Simulation summary

tetragonal Si7C in P-4m2, tetragonal (-2.4% isotropic strain within the (110) plane) was studied in Tersoff (force field), where its mean atomic volume equals 17 Å3/atom. Within DFT (r2SCAN), trigonal RbMgSbBr6 in P312, trigonal (remark: doubtful) is found to have a harmonic average of the effective mass of holes over crystal directions of 7.727 mₑ. tetragonal AgCuHgPbTe4 in I-4, tetragonal was studied in hybrid DFT (HSE06), where its formation energy from the elements equals -0.2 eV atom⁻¹. rhombohedral Rb4ZnSb2 in R-3m, rhombohedral was studied in DD-RSH-CAM, where its theoretical bandgap energy equals 1.8 eV.